lithium barium thorium sulfide (Li2Ba2ThS5) (C2/m), (10-1) slab / r2SCAN+rVV10 / ionization potential: 5.31 eV
ordered Sb2Te1.5S1.5 (Pmc2_1) / r2SCAN with independent particles and HSE06's gap / spread of the onset of absorption between polarisations: 0.20 eV / electronic permittivity by independent particles: 21.76 / limiting solar efficiency of a film 500 nm thick: 18.9 % / absorption coefficient at 589 nm: 45.29 per μm
SrSn4 (Cmcm), (010) surface / r2SCAN / work function: 4.14 eV
Sb2Si3O9 (P6_3/m) / HSE06+D3 / theoretical band gap: 5.53 eV